First-principles data

Q: What does r2SCAN+rVV10 give for the reaction Al(Me2amd)* + 2 F* → Al vacancy + AlF2(Me2amd)(g) (Me2amd = N,N'-dimethylacetamidinate) at a top Al atom (originally bonded to 5 F) on amorphous-phase AlF3 (1.39 nm² cell) (remark: not checked against measurements; one site of one small amorphous model)?
A: The desorption energy of the etch product is 3.94 eV.

Task: estimate the rev-vdW-DF2//r2SCAN+rVV10 result for the reaction Al(CH3)3* → Al vacancy + Al(CH3)3(g) at a top Al atom (originally bonded to 3 O and 3 F) on fluorinated α-Al2O3(0001) with 15.3 F/nm² (1.37 nm² cell) (remark: not checked against measurements).
Answer: desorption energy of the etch product 0.52 eV